[SG4] Sr3SeF3 [R-3], neutral Se interstitial, 28-atom cell, from the pure elements (remark: doubtful: it includes the strain energy of another functional's geometry): formation energy = -4.4 eV
[r2SCAN+D3(BJ)-ATM] NbSi4C5 [I-4m2], neutral C vacancy (site 3 of 3), 50-atom cell, from the pure elements (remark: doubtful: it includes the strain energy of another functional's geometry): formation energy = 0.4 eV
[r2SCAN-L] SrAg2BiF8 [P-1], neutral Bi-on-Ag antisite, 36-atom cell, from the pure elements (remark: doubtful: it includes the strain energy of another functional's geometry): formation energy = -4.9 eV
[DFT (r2SCAN)] monoclinic AgCl₇Cs₂ [C2/m, No. 12], neutral chlorine vacancy defect (2-fold site), 30-atom supercell, referenced to the pure elements: formation energy = 0.8 eV
[hybrid DFT (HSE06)] Ru5Pt7 [Cm], neutral Ru vacancy (site 1 of 5), 36-atom cell, Pt-rich (remark: doubtful: it includes the strain energy of another functional's geometry): formation energy = 1.1 eV
[SOGGA] orthorhombic Al₃Ir₂La [Cmcm, No. 63], neutral aluminum self-interstitial, 24-atom supercell, referenced to the pure elements (remark: doubtful: it includes the strain energy of another functional's geometry): formation energy = 1.5 eV
[DFT (r2SCAN)] orthorhombic B₅Fe₁₂Si [Immm, No. 71], neutral iron vacancy defect (3-fold site), 36-atom supercell, referenced to the pure elements: formation energy = 1.5 eV
[hybrid DFT (HSE06)] monoclinic AlBa₂Te₄ [P2₁/m, No. 11], neutral barium vacancy defect (8-fold site), 28-atom supercell, referenced to the pure elements (remark: doubtful: it includes the strain energy of another functional's geometry): formation energy = 6.0 eV
[optB88-vdW] trigonal Ga₅In₃S₂Se₆ [P3m1, No. 156], neutral gallium-on-indium antisite defect (site 3 of 3), 48-atom supercell, referenced to the pure elements (remark: doubtful: it includes the strain energy of another functional's geometry): formation energy = -0.4 eV
[DFT-PBEsol] orthorhombic CoGe₄Mo [Pmc2₁, No. 26], neutral molybdenum vacancy defect, 24-atom supercell, referenced to the pure elements: formation energy = 1.6 eV
[hybrid DFT (HSE06)] Ir2PtNiAl4 [P4mm], neutral Al vacancy (next to 6 Al, 4 Ir and 4 Pt), 32-atom cell, from the pure elements (remark: doubtful: it includes the strain energy of another functional's geometry): formation energy = 2.3 eV
[DFT-PBEsol] tetragonal Ag₃Ca₄Mg [P4/mmm, No. 123], neutral silver-on-magnesium antisite defect, 32-atom supercell, referenced to the pure elements: formation energy = -0.6 eV
[hybrid DFT (HSE06)] Sc4ZrAg3 [P4/mmm], neutral Zr vacancy, 32-atom cell, from the pure elements (remark: doubtful: it includes the strain energy of another functional's geometry): formation energy = 2.8 eV
[DFT (r2SCAN)] tetragonal Cu₄LaP₃ [P4/mmm, No. 123], neutral phosphorus-on-copper antisite defect, 32-atom supercell, referenced to the pure elements: formation energy = 1.5 eV
[WC] orthorhombic As₃In₄Sb [Pmm2, No. 25], neutral indium vacancy defect (next to 3 As and 1 Sb), 32-atom supercell, referenced to the pure elements (remark: doubtful: it includes the strain energy of another functional's geometry): formation energy = 2.5 eV
[hybrid DFT (HSE06)] tetragonal Cd₆MgS₈Zn [P4̄2m, No. 111], neutral magnesium-on-cadmium antisite defect (site 1 of 3), 32-atom supercell, referenced to the pure elements (remark: doubtful: it includes the strain energy of another functional's geometry): formation energy = -1.6 eV
[r2SCAN+rVV10] tetragonal Co₈NbTa₃ [P4̄m2, No. 115], neutral tantalum vacancy defect (next to 12 Co and 4 Ta), 24-atom supercell, referenced to the pure elements (remark: doubtful: it includes the strain energy of another functional's geometry): formation energy = 2.8 eV
[r2SCAN+D3(BJ)] trigonal HfSe₈SnZr₂ [P3̄m1, No. 164], neutral tin-on-hafnium antisite defect, 48-atom supercell, referenced to the pure elements: formation energy = 3.8 eV
[DFT-PBEsol] hexagonal In₂N₄NbTa [P6̄m2, No. 187], neutral interstitial carbon atom, 32-atom supercell, referenced to the pure elements: formation energy = 3.7 eV
[DFT (r2SCAN)] cubic HfV₄Zr [F4̄3m, No. 216], neutral hafnium-on-vanadium antisite defect, 24-atom supercell, referenced to the pure elements: formation energy = 0.6 eV
[rVV10] monoclinic BiSb₂ScTe₆ [Cm, No. 8], neutral antimony vacancy defect (site 1 of 2), 30-atom supercell, referenced to the pure elements: formation energy = 1.9 eV
[r2SCAN+rVV10] cubic Ba₂IrO₆Sc [Fm3̄m, No. 225], neutral barium self-interstitial, 30-atom supercell, referenced to the pure elements (remark: doubtful: it includes the strain energy of another functional's geometry): formation energy = 7.1 eV
[hybrid DFT (HSE06)] monoclinic Al₂AsP [C2/m, No. 12], neutral phosphorus vacancy defect, 32-atom supercell, referenced to the pure elements (remark: doubtful: it includes the strain energy of another functional's geometry): formation energy = 1.9 eV
[DFT (r2SCAN)] Ga4Al3As7 [C2], neutral As vacancy (site 4 of 4), 56-atom cell, from the pure elements: formation energy = 4.2 eV
[hybrid DFT (HSE06)] orthorhombic AlCo₆Ga₅ [Cmmm, No. 65], neutral cobalt vacancy defect (next to 1 Al and 7 Ga), 36-atom supercell, referenced to the pure elements (remark: doubtful: it includes the strain energy of another functional's geometry): formation energy = -0.1 eV
[r2SCAN+SOC] monoclinic BaIn₈Mg₄ [C2/m, No. 12], neutral magnesium vacancy defect, 26-atom supercell, referenced to the pure elements (remark: doubtful: it includes the strain energy of another functional's geometry): formation energy = 0.5 eV
[WC] hexagonal Al₃AuRh₂Zr₃ [P6̄2m, No. 189], neutral aluminum vacancy defect, 27-atom supercell, referenced to the pure elements (remark: doubtful: it includes the strain energy of another functional's geometry): formation energy = 2.5 eV
[r2SCAN+rVV10] trigonal MoS₂Se₂Ta [P3m1, No. 156], neutral molybdenum-on-selenium antisite defect (site 1 of 4), 36-atom supercell, referenced to the pure elements: formation energy = 4.7 eV
[DFT-PBEsol] Si5C [P2/m], neutral Si interstitial, 24-atom cell, C-rich: formation energy = 1.3 eV
[DFT (LDA)] Sr3ScIn12 [P4/mmm], neutral Sr interstitial, 32-atom cell, from the pure elements (remark: doubtful: it includes the strain energy of another functional's geometry): formation energy = -0.5 eV
[optB88-vdW] tetragonal Ba₂Mg₄SbSn₃ [P4̄m2, No. 115], neutral antimony-on-magnesium antisite defect (site 1 of 3), 40-atom supercell, referenced to the pure elements (remark: doubtful: it includes the strain energy of another functional's geometry): formation energy = 1.0 eV
[DFT-PBEsol] MnCo2Al [P4/mmm], neutral Al vacancy, 32-atom cell, from the pure elements: formation energy = 4.3 eV